DFT results

DFT-r2SCAN gives Pt2Cu3 in R-3m an atomic volume of 13 Å3/atom. DFT-r2SCAN predicts that lithium magnesium germanate in Pc has an atomic volume of 11 Å3/atom. r²SCAN+rVV10 gives CuHg2BSe4 in I-4 an atomic volume of 22 Å3/atom. DFT-r2SCAN predicts that LaPt7 in Fm-3m (treated as non-magnetic) has an atomic volume of 17 Å3/atom. DFT-r2SCAN predicts that SrMg2Pd in Cmcm has an atomic volume of 25 Å3/atom. DFT-r2SCAN predicts that DyCu4Al in P3m1 has an atomic volume of 15 Å3/atom. DFT-r2SCAN gives Ta3Co5 in Cmcm an atomic volume of 13 Å3/atom. HSE06+D3 predicts that Mo3N2 in R-3m has an atomic volume of 11 Å3/atom.